a-InGaZnO$_{4}$ at a low density of 4.75 g/cm³, In atom (bonded to 5 O; 3.21 Å from the defect) at interstitial H (charge -1; as H on metal; nearest metals Ga at 1.6 Å, In at 2.3 Å, Zn at 2.7 Å, Ga at 3.0 Å and Ga at 3.0 Å) | r2SCAN meta-GGA (remark: such values missed their lab check, which had only other elements; a learned potential made the glass; usually not the lowest form at this charge; includes a lasting rearrangement of the glass) | indium-115 quadrupolar coupling C_Q: -139 MHz | EFG asymmetry parameter η: 0.67
single Ga atom on freestanding graphene with a H-terminated four-atom hole (one C and its three neighbours), one H on each of 6 rim atoms, adsorbed state, relaxed | r2SCAN+rVV10 | Bader charge on the Ga atom: 0.54 e | Hirshfeld magnetic moment of Ga: 0.01 μB | total magnetisation: 1 μB | shortest Ga–C distance d$_{min}$: 2.45 Å
gas-phase ion-pair formation e⁻ + Si(OEt)2 → Si(OEt)⁺ + OEt⁻ + e⁻ | B2GP-PLYP-D3(BJ)//ωB97X-D3(BJ) (remark: not checked against measurements) | thermochemical threshold at 0 K: 9.17 eV
Si(100)-2×1 with the dangling bond of every dimer atom saturated by one Cl, etch step Cl2(g) → Cl (on the site's neighbour Si) + Cl (on the site's own Si), with the surface's Si-Si parted (the first reaction of Cl2 near the Si-O back bond of (*O)(*Si)(*SiCl)SiCl; O inserted in one of its back bonds), computational cell spanning 1.18 nm² in the surface plane | HSE06-D3(BJ)//r2SCAN+rVV10 with a ωB97M-V cluster correction (remark: r2SCAN+rVV10 missed its lab check on barriers; another bond may react more easily) | activation barrier relative to the adsorbed reactants: 1.01 eV | transition-state energy minus the sum of the isolated reactant energies: 0.83 eV | reverse activation energy: 3.30 eV | largest energy rise from any state to a later one on the reaction profile (overall barrier): 1.01 eV
non-defect Zn-O bond near the interface of a-In$_{3}$GaZn$_{2}$O$_{8}$ covered by a-Al$_{2}$O$_{3}$, 0.6 Å into the amorphous In3GaZn2O8 from interface 2, total charge 0, reaction: Zn-O + H2 → Zn-H + H-O | HSE06 hybrid DFT (remark: one path at one site in one model; may include a change elsewhere in the stack; not checked against measurements) | reverse activation energy: 1.17 eV
clean (110) facet of Mo, reaction Ru(tmm)(CO)3 → Ru(tmm)(CO)2* + CO* (Ru(tmm)(CO)3 = tricarbonyl(trimethylenemethane)ruthenium) at a full inhibitor layer of bis(dimethylamino)dimethylsilane (bound by SiMe2(NMe2)2 → SiC6H17N2* + ½ H2; 2.0 per nm²), less one molecule per cell,, cell footprint 1.54 nm² | r2SCAN+rVV10 (remark: an unconfirmed saddle; the inhibitors move aside, over an unknown barrier) | QTAIM charge of the reacting Ru atom at the transition state: 0.35 e | QTAIM charge of the reacting C atom at the transition state: 0.11 e
gaseous (di-sec-butylamino)silane (SiH3(NsBu2)), Si atom (bonded to 3 H and N), isolated molecule | HSE06 ΔSCF on r2SCAN+rVV10 geometries | vacuum-referenced Si 2p3/2 core-level binding energy calibrated against one experimental peak: 106.37 eV | Si 2p3/2 binding energy shift relative to Si bonded to 4 H in gas-phase SiH$_{4}$: -0.73 eV
Cl⁻ production by DEA to gas-phase WO$_{2}$Cl with WO$_{2}$ as the neutral fragment | CCSD(T)//ωB97X-D3(BJ) (remark: not checked against measurements; some of this molecule's thresholds have a large triples correction) | thermochemical threshold at 0 K: 1.23 eV
dangling bond on an N atom bonded to two Si and one Ga, near Si$_{3}$N$_{4}$/polar-GaN interfaces, 1.3 Å into the amorphous Si3N4 from interface 1, the Ga face, (0001), of GaN against Si3N4, total charge +1, reaction: N-H + H on an anion → bare N + H2 | r2SCAN meta-GGA (remark: one path at one site in one model; more than one step, with one saddle converged; a lower spin state wasn't relaxed; no saddle lies above both ends; not checked against measurements) | activation barrier in the forward direction: 4.36 eV | reverse activation energy: 0.00 eV
clean (0001) facet of Ru, 1-hexyne adsorbed, cell footprint 1.01 nm² | r2SCAN+rVV10 | μ$_{cell}$(after adsorption) − μ$_{cell}$(before adsorption), positive for the positive end outward: 0.53 e Å | Δφ on adsorption: -0.96 eV | zero-point energy (ZPE) contribution to the adsorption energy: -0.03 eV | molar entropy of adsorption (harmonic) at 250 °C and 1 bar: -208 J/(mol K)
RhCl(CO)* dissociation into RhCl* and CO* on N-precovered Rh(111) (6.0 N/nm²), 1.01 nm² of surface per periodic cell | harmonic transition-state theory on RPBE//rev-vdW-DF2 (remark: the layer has a lower arrangement that the search missed; the barrier may be too high, as the path starts above the reactants' lowest state; the layer rearranges into a higher form than its reference, and a lower one may exist) | 200 °C forward rate constant, log10(k/s⁻¹): 1.4 | 300 °C forward rate constant, log10(k/s⁻¹): 3.2 | 400 °C forward rate constant, log10(k/s⁻¹): 4.6 | log10 of the reverse reaction rate per site in s⁻¹ at unit coverages and 300 °C: 4.3
tetragonal Al$_{3}$Nb (I4/mmm, no. 139), antisite–interstitial pair (Nb_Al + Al_i), lowest-energy structure identified, Al3Ti-type (D0_22) host | PBEsol + dilute-defect thermodynamics with r2SCAN vibrations (remark: not checked against measurements) | log10 of the equilibrium defect concentration per lattice site at 400 °C in the stoichiometric crystal: -42.0 | log10 of the equilibrium defect concentration per lattice site at 400 °C with 0.2 at.% excess Al: -51.9 | log10 of the equilibrium defect concentration per lattice site at 400 °C with 0.2 at.% excess Nb: -34.6
hexagonal Si$_{3}$N$_{4}$ (P6$_{3}$/m, no. 176), isostructural with β-Si$_{3}$N$_{4}$, uniaxial deformation normal to the (10$\bar{1}$0) plane, Poisson contraction not allowed | r2SCAN meta-GGA | strain energy at 18% tensile strain: 388.3 meV/atom | strain energy at 19.5% tensile strain: 443.9 meV/atom | strain energy at 20.2% tensile strain: 471.3 meV/atom | strain energy at 21% tensile strain: 488.9 meV/atom | strain energy at 21.8% tensile strain: 503.0 meV/atom | strain energy at 22.5% tensile strain: 514.4 meV/atom
interstitial H in a non-crystalline In-Ga-Zn mixed oxide (In:Ga:Zn = 10:1:1 by moles of metal), 177-atom supercell, sample 5, E$_{F}$ at the CBM, referenced to ½H$_{2}$ | HISS (remark: a learned potential made the glass; not checked against measurements; includes a lasting rearrangement of the glass) | energy of formation at the most favourable site as a hydroxyl group with two neighbouring trapped electrons (charge -1): -0.03 eV
gas-phase ion-pair formation e⁻ + GeH2(OMe) → GeH2⁻ + OCH3⁺ (rearranged) + e⁻ | PBE0-D3(BJ)//ωB97X-D3(BJ) (remark: not checked against measurements) | thermochemical threshold at 0 K: 8.78 eV
cubic Cu (Fm$\bar{3}$m, no. 225), impurity-diffusion jump of one niobium atom into a neighboring copper vacancy, 2.53 Å hop along (0, 0.5, 0.5) in fractional coordinates | RPBE + a wind-force scattering model (remark: the same calculation in r2SCAN missed its lab check; may depend on the cell's size) | wind effective charge–resistivity product K for current along the hop direction (negative if the atom is pushed with the electrons): -715 micro-ohm cm